Computed values

AlB₂P₂As (Imm2, #44)
functional: PBEsol
Debye temperature (elastic): 641.5 K

Mg₂CdZn₃Se₆ (P3m1, #156)
functional: MACE-MPA-0+D3(BJ) (machine-learned potential)
remark: without LO-TO splitting
highest Γ-point phonon frequency: 318 cm^-1